ordered Hf0.5Ti0.5Ge0.5Si1.5 (space group C2, monoclinic), -0.8% biaxial strain parallel to (010); PBE; DOS within ~0.2 eV of E_F 0.339 states/eV per atom; energy relative to the unstrained structure 2.603 meV per atom; mean biaxial stress (tension positive) -3.254 GPa
A15 Zr3Au (space group Pm-3n, cubic); r2SCAN; DOS within ~0.2 eV of E_F 0.895 states/eV per atom
CoNiB2 (space group P2_1/m, monoclinic), uniaxial strain ε = -0.8% along [001]; PBEsol (remark: doubtful: the average over energy may be far from the value at the Fermi level itself, and can even change the other way); DOS within ~0.2 eV of E_F 0.463 states/eV per atom
ordered Ga0.25Al0.75As (space group P2/m, monoclinic), +2% biaxial strain parallel to (100); PBE+D3; DOS within ~0.2 eV of E_F 0.290 states/eV per atom
Zr2MoN3 (space group Immm, orthorhombic), P = 12 GPa; WC; DOS within ~0.2 eV of E_F 0.400 states/eV per atom
Sb2S2Te (space group I4/mmm, tetragonal), P = 2 GPa; revTPSS (remark: doubtful); DOS within ~0.2 eV of E_F 0.120 states/eV per atom
Sc2AgGeN4 (space group P-6m2, hexagonal), sheared by +2.25% between the [0001] and [11-20] axes; r2SCAN (remark: doubtful); DOS within ~0.2 eV of E_F 0.173 states/eV per atom
Sc6GaTe2 (space group P-62m, hexagonal); r2SCAN; DOS within ~0.2 eV of E_F 1.002 states/eV per atom